r2SCAN meta-GGA predicts that Hf2Ti3Sn (Fmmm) has a resistivity times mean free path along worst axis of 41.7 ×10⁻¹⁶ Ω m².